First-principles data

CuNiS$_{2}$ (space group Cmc2$_{1}$) by DFT-r2SCAN => resistivity times mean free path along worst axis 752 ×10⁻¹⁶ Ω m²
Au$_{5}$Fe (space group P$\bar{6}$2m) by DFT-r2SCAN => resistivity times mean free path along worst axis 12.9 ×10⁻¹⁶ Ω m², spin polarisation of current 57 %
MoSe$_{4}$Ta (space group P$\bar{6}$m2) by r²SCAN+rVV10 => resistivity times mean free path along worst axis 539 ×10⁻¹⁶ Ω m², spin polarisation of current -7 %
HfP$_{4}$YZr$_{2}$ (space group P2/m) by DFT-r2SCAN => resistivity times mean free path along worst axis 15.0 ×10⁻¹⁶ Ω m²
Ag$_{4}$In (space group I4/m) by DFT-r2SCAN => resistivity times mean free path along worst axis 9.80 ×10⁻¹⁶ Ω m²
AsNiTi (space group P$\bar{6}$2m) by DFT-r2SCAN => resistivity times mean free path along worst axis 236 ×10⁻¹⁶ Ω m²
Ba$_{3}$In$_{3}$Zn$_{2}$ (space group Cmcm) by DFT-r2SCAN => resistivity times mean free path along worst axis 48.8 ×10⁻¹⁶ Ω m²
PdY (space group Cmcm) by DFT-r2SCAN => resistivity times mean free path along worst axis 22.5 ×10⁻¹⁶ Ω m²
PdRh$_{2}$Ta (space group P4/mmm) by DFT-r2SCAN => resistivity times mean free path along worst axis 11.5 ×10⁻¹⁶ Ω m²
BaPdSb$_{2}$Zn (space group P4/nmm) by r²SCAN+rVV10 => resistivity times mean free path along worst axis 55.8 ×10⁻¹⁶ Ω m²
Fe$_{5}$Ga (space group Cmmm) by DFT-r2SCAN => resistivity times mean free path along worst axis 13.1 ×10⁻¹⁶ Ω m², spin polarisation of current 73 %
HfLa$_{2}$Pt$_{4}$Si$_{3}$ (space group P$\bar{4}$m2) by DFT-r2SCAN => resistivity times mean free path along worst axis 42.3 ×10⁻¹⁶ Ω m²
C$_{2}$Sb$_{3}$Sc$_{6}$ (space group I4/mmm) by DFT-r2SCAN => resistivity times mean free path along worst axis 215 ×10⁻¹⁶ Ω m²
Ga$_{7}$Pd$_{5}$Y (space group Imm2) by DFT-r2SCAN => resistivity times mean free path along worst axis 35.1 ×10⁻¹⁶ Ω m²
BLaPdPt$_{3}$ (space group P6/mmm) by DFT-r2SCAN => resistivity times mean free path along worst axis 36.3 ×10⁻¹⁶ Ω m²
Mo3CrB4 (space group Imm2) by DFT-r2SCAN => resistivity times mean free path along worst axis 24.0 ×10⁻¹⁶ Ω m²
AlIn$_{5}$ (space group P4/mmm) by DFT-r2SCAN => resistivity times mean free path along worst axis 9.06 ×10⁻¹⁶ Ω m²
Sc2Ag2C (space group R-3m) by DFT-r2SCAN => resistivity times mean free path along worst axis 46.6 ×10⁻¹⁶ Ω m²
O$_{8}$SnTaV$_{2}$ (space group Cmmm) by r²SCAN+U => resistivity times mean free path along worst axis 237 ×10⁻¹⁶ Ω m², spin polarisation of current 100 %
Ca2PtAu3Ge4 (space group P-4m2) by DFT-r2SCAN => resistivity times mean free path along worst axis 21.8 ×10⁻¹⁶ Ω m²
Y3Ge2 (space group P4/mbm) by DFT-r2SCAN => resistivity times mean free path along worst axis 46.6 ×10⁻¹⁶ Ω m², spin polarisation of current 33 %
NiScZn (space group Pnma) by DFT-r2SCAN => resistivity times mean free path along worst axis 31.6 ×10⁻¹⁶ Ω m²
LaNi2Al9 (space group I41/amd) by DFT-r2SCAN => resistivity times mean free path along worst axis 22.2 ×10⁻¹⁶ Ω m²
Au$_{3}$Ca$_{6}$N (space group P2$_{1}$/c) by DFT-r2SCAN => resistivity times mean free path along worst axis 71.9 ×10⁻¹⁶ Ω m²